DFT results

crystal & symmetry & system & method & result \\
\hline
D1a WNi4 & - & - & r²SCAN, from the Fermi surface & average plasma frequency 3.26 eV \\
Ca2ScVO6 & R3 & - & DFT (r2SCAN) & ε∞ 5.39; wavenumber of the lowest optical phonon at the Γ point 124 cm⁻¹; ω_max(Γ) with LO–TO splitting 809 cm⁻¹; average polar-mode frequency ⟨ω⟩ 192 cm⁻¹ \\
Nb2Ga7C & R-3m, #166 & wavelength: 532, thickness: 10 & DFT-PBEsol & smallest principal plasma frequency ħω_p 3.40 eV; R(532 nm) 82 %; −ε′/ε″ (532 nm) 1.38; L* 93; CIELAB a* 0.00; CIE b* 4 \\
Si2BAs & I-42d & - & DFT (r2SCAN) & mean atomic volume 16.2 Å3/atom \\